First-principles data

r2SCAN run on low-density amorphous structure of InGaZnO4 at 4.75 grams per cubic centimetre, In atom (bonded to 4 O; 3.67 Å from the defect) at an O vacancy (charge +2; the missing O was bonded to 1 In and 2 Ga; nearest metals Ga at 1.9 Å, Ga at 2.0 Å, In at 2.4 Å, Ga at 3.3 Å and Ga at 3.5 Å) (remark: not checked against measurements; a learned potential made the glass; without the cell's charged background, about 0.2 eV higher per unit of positive charge; with the core hole its sign may differ) finished: initial-state chemical shift of the In 1s binding energy from its mean in the defect-free film = 0.72 eV, initial-state ΔBE(In 1s) vs. the same atom without the defect = 0.30 eV